Computed values

crystal	system	method	remark	result
scission of surface-bound CCN into surface-bound CN and a carbon adatom on Ru(0001)	-	harmonic transition-state theory on rev-vdW-DF2	this method missed its lab check on barriers	log10(kf/s⁻¹) at 200 °C 4.3; log10(kf/s⁻¹) at 300 °C 5.7; log10(kf/s⁻¹) at 400 °C 6.7; log10(k_rev/s⁻¹) at 300 °C, per site at unit coverages -0.3
MoOCl₄* dissociation into MoOCl₃* and Cl* on the Si-terminated (112) surface of tetragonal MoSi₂ with 12.1 preadsorbed O atoms per nm²	in-plane cell area 1.24 nm²	harmonic transition-state theory on rev-vdW-DF2	this method missed its lab check on clean surfaces' barriers; the surface itself rearranges; an adsorbed state may be short-lived; it may split as it lands; the layer has a lower arrangement that the search missed; may include a further rebuilding of the surface	log10(kf/s⁻¹) at 200 °C 9.3; log10(kf/s⁻¹) at 300 °C 10.3; log10(kf/s⁻¹) at 400 °C 11.0